When Rb2FeF4 in I4/mmm is calculated with r²SCAN, the density is 4.15 g/cm³, the energy above competing phases is 12 meV/atom and the cohesive energy is 4.14 eV/atom.

Measurements on ZrCl3 (phase not stated) find a density of 3 g/cm³ (291 K). When ZrCl3 in P63/m is calculated with r2SCAN+D4, the density is 2.95 g/cm³, the energy above competing phases is 70 meV/atom and the states at Fermi level is 0.14 per eV per atom.

We ran r²SCAN on Ra2VO3F3 in Cm and found that its density is 6.79 g/cm³, its energy above competing phases is 22 meV/atom and its cohesive energy is 5.51 eV/atom.

We ran r²SCAN on TlCuF4 in I4/mcm and found that its density is 6.63 g/cm³, its energy above competing phases is 117 meV/atom and its cohesive energy is 3.39 eV/atom.

Measurements on K2SO4 (Pnma) find a density of 2.66 g/cm³ (arcanite, 298 K). We ran r2SCAN+rVV10 on orthorhombic sulfate of potash and found that its density is 2.77 g/cm³, its energy above competing phases is -211 meV/atom and its cohesive energy is 4.43 eV/atom.

We ran r2SCAN+rVV10 on Cs2Rh3Nb3Te12 in P1 and found that its density is 5.81 g/cm³ and its energy above competing phases is 23 meV/atom.

We ran GGA-PBEsol on MgBe3Si4N8 in P2_1 and found that its density is 3.22 g/cm³.

When NaZnSb in P4/nmm is calculated with r²SCAN, the density is 4.81 g/cm³ and the energy above competing phases is 8 meV/atom.

We ran r2SCAN+U on Rb2Fe2O5 in P4/nmm and found that its density is 4.14 g/cm³ and its states at Fermi level is 0.21 per eV per atom.

We ran r²SCAN on Mg6CoO8 in Fm-3m and found that its density is 3.82 g/cm³, its energy above competing phases is -10 meV/atom and its cohesive energy is 5.13 eV/atom.

We ran r2SCAN+rVV10 on Sr2Fe2O5 in Ima2 and found that its density is 5.07 g/cm³, its energy above competing phases is -17 meV/atom and its cohesive energy is 5.55 eV/atom.

When CaGa4As4 in P-3m1 is calculated with GGA-PBE, the density is 4.80 g/cm³, the energy above competing phases is 25 meV/atom, the cohesive energy is 3.19 eV/atom and the states at Fermi level is 0.004 per eV per atom.

When NaMnZnSb2 in P3m1 is calculated with r²SCAN, the density is 4.95 g/cm³, the energy above competing phases is 55 meV/atom, the cohesive energy is 2.46 eV/atom and the states at Fermi level is 0.26 per eV per atom.

We ran r²SCAN on Sr2MnOsO6 in I4/m and found that its density is 7.08 g/cm³, its cohesive energy is 5.53 eV/atom and its states at Fermi level is 0.092 per eV per atom.

We ran r2SCAN+U+rVV10 on K3LiNiCl6 in R-3m and found that its density is 2.31 g/cm³ and its energy above competing phases is 48 meV/atom.

Experiment gives SiO2 (P42/mnm) a density of 4.287 g/cm³ (stishovite, X-ray density) and a cohesive energy of 1809.7 kJ/mol (stishovite, 298 K, enthalpy of atomisation from thermochemical data). We ran r²SCAN on stishovite (SiO2) in P42/mnm and found that its density is 4.27 g/cm³, its energy above competing phases is 143 meV/atom and its cohesive energy is 6.33 eV/atom.

We ran r²SCAN on LaRhSbO6 in P312 and found that its density is 6.14 g/cm³, its energy above competing phases is 41 meV/atom and its cohesive energy is 5.22 eV/atom.

When PdCuSn in P6_3/mmc is calculated with r²SCAN, the density is 10.04 g/cm³, the energy above competing phases is 151 meV/atom, the cohesive energy is 3.94 eV/atom and the states at Fermi level is 0.32 per eV per atom.

We ran r2SCAN+U on Li2MnTeO6 in P-31c and found that its density is 4.70 g/cm³ and its energy above competing phases is -39 meV/atom.

We ran GGA-PBE on CaCu4P2 in R-3m and found that its density is 5.61 g/cm³, its energy above competing phases is 42 meV/atom, its cohesive energy is 3.70 eV/atom and its states at Fermi level is 0.21 per eV per atom.

We ran r2SCAN+rVV10 on Cs6Cd2O5 in C2/m and found that its density is 5.26 g/cm³, its energy above competing phases is 28 meV/atom and its cohesive energy is 2.92 eV/atom.

We ran r2SCAN+U on Na2AlMoO4 in C2/m and found that its density is 4.67 g/cm³.

Experimentally, Ni2TiSn (AlCu2Mn type, Fm-3m) has a density of 8.35 g/cm³ (powder, X-ray density). We ran r²SCAN on Ni2TiSn in P6_3/mmc and found that its density is 8.11 g/cm³, its cohesive energy is 4.70 eV/atom and its states at Fermi level is 0.795 per eV per atom.

We ran r2SCAN+U+rVV10 on cesium trichlorochromate(II) (CsCrCl3) in Pm-3m and found that its density is 3.84 g/cm³, its energy above competing phases is 16 meV/atom and its states at Fermi level is 0.18 per eV per atom.